Simulation summary

trigonal F9 Lu2 Y1 (space group P-3m1, #164), neutral H_{i} center, cell size N_atoms = 36; PBEsol; maximum atomic displacement in the host lattice 1.081 Å
rock-salt PbSe (space group Fm-3m), neutral F interstitial, 32-atom cell; r2SCAN; maximum atomic displacement in the host lattice 0.276 Å
hexagonal N3 Nb2 Ta1 (space group P-6m2, #187), neutral N_{i} center, cell size N_atoms = 24; r2SCAN; maximum atomic displacement in the host lattice 0.663 Å
CGeSi14 (space group P-4m2), neutral Li interstitial, 32-atom cell; PBEsol; maximum atomic displacement in the host lattice 0.126 Å
trigonal Ge3 Si1 Sn2 (space group P3m1, #156), neutral Ge_{i} center, cell size N_atoms = 24; PBEsol; maximum atomic displacement in the host lattice 1.846 Å
cubic Co2 N1 Ta4 (space group Fd-3m, #227), neutral B_{i} center, cell size N_atoms = 28; PBE; maximum atomic displacement in the host lattice 0.098 Å
tetragonal Mn3 O4 (space group I41/amd, #141), neutral O_{i} center, cell size N_atoms = 28; PBE (remark: not the ground state); maximum atomic displacement in the host lattice 0.633 Å
Ni2In3 (space group P-3m1), neutral B interstitial, 30-atom cell; PBE; maximum atomic displacement in the host lattice 0.337 Å
simple cubic Ge, neutral Ge_{i} center, cell size N_atoms = 32; r2SCAN; maximum atomic displacement in the host lattice 0.323 Å
Hf2ZrNbN4 (space group Cmmm), neutral C interstitial, 32-atom cell; r2SCAN; maximum atomic displacement in the host lattice 0.338 Å
half-Heusler NbFeSb, neutral Fe_{i} center, cell size N_atoms = 24; PBE; maximum atomic displacement in the host lattice 0.049 Å
rhombohedral Li1 Na1 Nb1 O6 Ta1 (space group R3, #146), neutral Li_{i} center, cell size N_atoms = 40; PBE; maximum atomic displacement in the host lattice 0.439 Å
monoclinic Co1 Pt3 Si4 (space group Pm, #6), neutral Si_{i} center, cell size N_atoms = 32; PBE; maximum atomic displacement in the host lattice 2.062 Å
trigonal ordered In0.5Al0.5N (space group P3m1, #156), neutral In_{i} center, cell size N_atoms = 36; PBEsol; maximum atomic displacement in the host lattice 1.393 Å
monoclinic Nb1 O4 Y1 (space group P21, #4), neutral V_{O} center (site 1 of 4), cell size N_atoms = 24; PBE; maximum atomic displacement in the host lattice 0.360 Å
rocksalt TiN (space group Fm-3m, #225), neutral N_{i} center, cell size N_atoms = 54; LDA; maximum atomic displacement in the host lattice 0.648 Å
6H-SiC, neutral Si_{i} center, cell size N_atoms = 48; PBE; maximum atomic displacement in the host lattice 0.212 Å
phenacite-type Ge3N4, neutral H_{i} center, cell size N_atoms = 28; PBE; maximum atomic displacement in the host lattice 0.286 Å
zincblende GaAs (space group F-43m, #216), neutral Ga_{i} center, cell size N_atoms = 32; PBE; maximum atomic displacement in the host lattice 0.122 Å
tetragonal Al1 N1 (space group I4/mmm, #139), neutral N_{i} center, 32-atom supercell at -2% (001) epitaxial strain; PBE; maximum atomic displacement in the host lattice 0.641 Å
CaF2-type CoSi2, neutral H_{i} center, cell size N_atoms = 24; PBE; maximum atomic displacement in the host lattice 0.145 Å
C (space group Fd-3m), neutral C interstitial, 54-atom cell; r2SCAN; maximum atomic displacement in the host lattice 0.629 Å
NiPS3 (space group C2/m), neutral C interstitial, 30-atom cell; rVV10; maximum atomic displacement in the host lattice 1.278 Å
Zr2NbMoN4 (space group Pmm2), neutral H interstitial, 32-atom cell; LDA; maximum atomic displacement in the host lattice 0.056 Å